PtSSe in P-3m1 by HSE06+D3(BJ) (remark: doubtful: it relaxed to a cell whose proportions differ from the given one's by over 8%) -> atomic volume 18.0 Å³ per atom